Calculations on titanium vanadium chromium nitride (TiVCr₂N₄) [Pmm2] (4.5 GPa) with WC (remark: doubtful) yield a density of states within about 0.2 eV of the Fermi energy of 0.474 states/eV per atom, a spin polarisation of the electronic states near the Fermi level of -26.34 % and a maximum site-projected spin moment of 2.070 μ_B.
Calculations on intermetallic Nb₇Cu [I4/mmm] (under +1.8% shear between [001] and [100]) with BEEF-vdW yield a density of states within about 0.2 eV of the Fermi energy of 1.083 states/eV per atom.